DFT results

[RPBE] C at the bcc Mo Σ11 (113)[1-10] symmetric tilt boundary, solute coverage of one atom per 0.99 nm² (remark: the same calculation in r2SCAN missed its lab check): segregation energy from an interstitial site in bulk Mo (negative if bound) (most stable site) = -2.78 eV